MgPd<sub>8</sub>Te<sub>2</sub> [C2/m] was studied in r2SCAN meta-GGA, where its V<sub>zz</sub>(Mg) equals 0.42 ×10²¹ V/m², its electric field gradient asymmetry η at the magnesium nucleus equals 0.73, its Mg quadrupolar coupling constant C<sub>Q</sub> (absolute value) equals 2.03 MHz, its highest Mg NQR frequency equals 0.561 MHz, its V<sub>zz</sub>(Te) equals -7.66 ×10²¹ V/m² and its electric field gradient asymmetry η at the tellurium nucleus equals 0.86.
Within r2SCAN+U, CsNpNbO6 [Imma] is found to have a V<sub>zz</sub>(Cs) of -0.68 ×10²¹ V/m², an electric field gradient asymmetry η at the cesium nucleus of 0.48, a Cs quadrupolar coupling constant C<sub>Q</sub> (absolute value) of 0.057 MHz, a highest Cs NQR frequency of 0.012 MHz, a V<sub>zz</sub>(Nb) of -8.26 ×10²¹ V/m² and an electric field gradient asymmetry η at the niobium nucleus of 0.09.
ZrCo<sub>2</sub>SiC [Cmcm] was studied in r2SCAN meta-GGA, where its V<sub>zz</sub>(Zr) equals 4.44 ×10²¹ V/m², its electric field gradient asymmetry η at the zirconium nucleus equals 0.23, its Zr quadrupolar coupling constant C<sub>Q</sub> (absolute value) equals 18.9 MHz, its highest Zr NQR frequency equals 5.61 MHz, its V<sub>zz</sub>(Co) equals 3.64 ×10²¹ V/m² and its electric field gradient asymmetry η at the cobalt nucleus equals 0.03.
Within r2SCAN meta-GGA, W<sub>2</sub>MoB [Cmcm] is found to have a V<sub>zz</sub>(B) of 0.39 ×10²¹ V/m², an electric field gradient asymmetry η at the boron nucleus of 0.22, a B quadrupolar coupling constant C<sub>Q</sub> (absolute value) of 0.385 MHz and a highest B NQR frequency of 0.194 MHz.